DFT (LDA) run on Cu3AgHg2Sn2S4Se4 (P1, triclinic) (remark: doubtful: it includes the strain energy of another functional's geometry) finished: formation energy per atom = -0.29 eV per atom
DFT-HSE06 run on Zn2CdBeS2Te2 (Pm) finished: mean Zn–neighbor distance (4 nearest neighbors) = 2.513 Å
DFT-r2SCAN run on Rh7Pt (Fm-3m, cubic), Ag-for-Pt substitution, site fraction 1/4 finished: a = 7.644 Å, mean distance between the dopant and its 12 nearest neighbours = 2.731 Å, change in cell volume per atom = 0.346 %
DFT-HSE06 run on Ca3Pd2As4 (C2/m) (remark: doubtful: it includes the strain energy of another functional's geometry) finished: formation energy per atom = -1.02 eV per atom